A15 Nb<sub>3</sub>Ir, Ga-for-Ir substitution, 1 in 8 by DFT (LDA) (remark: doubtful: it includes the strain energy of another functional's geometry) → substitution energy E<sub>sub</sub> 0.65 eV
trigonal Hf<sub>2</sub>CoCu<sub>3</sub>Al<sub>2</sub> (space group P3m1, #156), Ni-for-Cu substitution (next to 3 Al, 3 Co, 1 Cu and 4 Hf), 1 in 12 by DFT-HSE06 → substitution energy E<sub>sub</sub> -0.82 eV
triclinic Ge<sub>7</sub>S<sub>3</sub>SeTe<sub>3</sub> (space group P1, #1), Sb-for-Ge substitution (next to 1 S and 2 Se), 1 in 14 by DFT-HSE06 (remark: doubtful: it includes the strain energy of another functional's geometry) → substitution energy E<sub>sub</sub> 0.35 eV
hexagonal Sc<sub>2</sub>Ru<sub>12</sub>P<sub>7</sub> (space group P-6, #174), S-for-P substitution (7-fold site), 1 in 14 by r²SCAN+D3(BJ) → substitution energy E<sub>sub</sub> 0.84 eV
monoclinic LiSrBO<sub>3</sub> (space group P2<sub>1</sub>/c, #14), Si-for-B substitution, 1 in 4 by DFT-HSE06 → substitution energy E<sub>sub</sub> 1.98 eV
rhombohedral In<sub>3</sub>GaSe<sub>4</sub> (space group R3m, #160), Te-for-Se substitution (site 3 of 4), 1 in 16 by rVV10 → substitution energy E<sub>sub</sub> 0.32 eV
rhombohedral barium bismuth oxide, Hf-for-Ba substitution, 1 in 8 by r²SCAN+SOC → substitution energy E<sub>sub</sub> -1.56 eV
Co2ZrSi2 (space group I4/mmm), Bi substituting for Zr, 1 in 5 by DFT-HSE06 → substitution energy E<sub>sub</sub> 5.02 eV
hexagonal Nb<sub>3</sub>S<sub>4</sub> (space group P6<sub>3</sub>/m, #176), Pt-for-Nb substitution, 1 in 12 by rev-vdW-DF2 (remark: doubtful: it includes the strain energy of another functional's geometry) → substitution energy E<sub>sub</sub> 2.90 eV
monoclinic Ta<sub>2</sub>RuSi<sub>2</sub> (space group C2/m, #12), Cu-for-Ru substitution, 1 in 6 by DFT-PBEsol → substitution energy E<sub>sub</sub> 2.21 eV
tetragonal KCu<sub>4</sub>S<sub>3</sub> (space group P4/mmm, #123), Y-for-K substitution, 1 in 4 by DFT-PBEsol → substitution energy E<sub>sub</sub> -1.12 eV
Y4SeS2 (space group R-3m), Br substituting for S, 1 in 8 by optB86b-vdW (remark: doubtful: it includes the strain energy of another functional's geometry) → substitution energy E<sub>sub</sub> 2.19 eV